oxygen vacancy (V_O) close to the interface between amorphous HfO2 and amorphous InGaZnO4 (interface 2, depth 5.2 Å into a-InGaZnO4, CN(Ga) = 1, CN(In) = 2) was studied in TASK (remark: one site in one model; a metastable level in HSE06; the glass itself may hold the carrier; includes a wider rearrangement of the stack; not converged with the cell's size; the same calculation in HSE06 missed its lab check), where its trap energy E_T − E_V for the +1/0 transition, with respect to the a-InGaZnO4 valence band equals 0.94 eV.

Within hybrid DFT (HSE06), an O vacancy near the interface of amorphous Al2O3 on amorphous InGaZnO4 (1.5 Å into the amorphous InGaZnO4 from interface 1, at a site bonded to 1 Ga + 2 In) (remark: one site in one model; one charge is only metastable; the glass itself may hold the carrier; a nearby site is lower; a lower state of another sort isn't counted; the carrier is trapped on other atoms nearby; a lower structure may be missing; this method missed its lab check) is found to have a trap energy E_T − E_V for the +2/+1 transition, with respect to the a-InGaZnO4 valence band of 2.78 eV, a depth of the (+2/+1) defect level below the conduction band edge of amorphous InGaZnO4 of -0.16 eV, a trap energy E_T − E_V for the +2/+1 transition, with respect to the a-Al2O3 valence band of 2.38 eV, a depth of the (+2/+1) defect level below the conduction band edge of amorphous Al2O3 of 3.06 eV, a trap energy E_T − E_V for the +2/0 transition, with respect to the a-InGaZnO4 valence band of 2.66 eV and a depth of the (+2/0) defect level below the conduction band edge of amorphous InGaZnO4 of -0.04 eV.

Within DFT (r2SCAN), model 2 of the a-SiO2/a-InGaZnO4 interface with a nearby oxygen vacancy (interface 2, depth 0.5 Å into a-InGaZnO4, CN(In) = 2, CN(Si) = 1) (remark: one site in one model; one charge is only metastable; the glass itself may hold the carrier; the defect moves or rebonds away from this site; not converged with the cell's size; a lower structure may be missing; the same calculation in HSE06 missed its lab check) is found to have a trap energy E_T − E_V for the +2/0 transition, with respect to the a-InGaZnO4 valence band of 2.31 eV.